{"formula": "Nb2Ru3IrCo2", "sg": "Pmm2", "case": "at 5 GPa", "xc": "PET-OMAD-S (machine-learned potential)", "V/N [Å3/atom]": 13}
{"formula": "strontium titanium oxide Sr₄Ti₄O₁₁", "sg": "Amm2", "xc": "DFT (PBEsol)", "magnetization M [μB/atom]": 0.1}
{"formula": "vanadium silicide V₅Si", "sg": "Cmmm", "case": "-2% biaxial strain parallel to (001)", "xc": "DFT (r2SCAN)", "longest Si bond length in the first coordination shell [Å]": 3.219, "strain along the (001) plane normal [%]": 3.009}
{"formula": "CdGeN2", "sg": "I-42d", "xc": "DFT (PBEsol)", "Voigt–Reuss–Hill shear modulus [GPa]": 70.64, "VRH-averaged elastic modulus E [GPa]": 185.2, "elastic stiffness c11 [GPa]": 238.6, "elastic stiffness c12 [GPa]": 127.7, "elastic stiffness c13 [GPa]": 138.0}
{"formula": "Sc4PtCu2Ga", "sg": "R-3m", "xc": "hybrid DFT (HSE06)", "V/N [Å3/atom]": 18}
{"formula": "scandium gallium nitride ScGaN₂", "sg": "P3m1", "xc": "DFT (PBEsol)", "lowest q = 0 optical phonon frequency ν_opt (minus sign if imaginary) [cm⁻¹]": 145.9, "mean high-frequency relative permittivity": 6.603, "orientationally averaged refractive index in the long-wavelength limit": 2.570}
{"formula": "MgAg2SnTe4", "sg": "Aem2", "xc": "v2-sregTM", "theoretical electronic band gap [eV]": 0.3}
{"formula": "Ti₂Co₃Ni₂Al₃ intermetallic", "sg": "P4mm", "case": "pressure: 2 GPa", "xc": "DFT (PBEsol)", "magnetization M [μB/atom]": 0.0}